Computed values

Formula  Space group  Method  Remark  ΔH_mix relative to ThSiSe (I4/mmm) and ThGeSe (I4/mmm) [meV per atom]
Th4SiGe3Se4  C2/m  GGA-PBEsol  doubtful: the cell and its end members may not have kept one structure  1.681